Simulation summary

1. NaTl3 (space group P2/m): r²SCAN E_form -0.08 eV per atom
2. cerussite (PbCO3): r²SCAN ε∞ 3.84, minimum optical phonon frequency at q = 0 21 cm⁻¹, highest zone-centre vibrational frequency including the LO shift 1508 cm⁻¹
3. CdSnF4 (space group Pc): a switching path (energies and Berry phases in r²SCAN+rVV10) ideal switching field 246.1 MV/cm
4. Zn2P2S6 (space group C2/m): perturbation theory for the dielectric response (r²SCAN) optical dielectric constant entering the Fröhlich polaron model 6.05
5. RbCaIrH6 (space group P3m1): r²SCAN ε(0) 7.0
6. Li2ZnGe3 (space group Pna21): r²SCAN net magnetization 0.00 Bohr magnetons per atom
7. delafossite AgTaN2: r²SCAN+rVV10 computed band gap 1.15 eV
8. CaZrF6 (space group P-1): r²SCAN crystallographic density Dx 4.07 g/cm³, signed distance to the hull of all other phases (positive above) 11 meV atom⁻¹, crystal binding energy relative to isolated atoms 5.77 eV per atom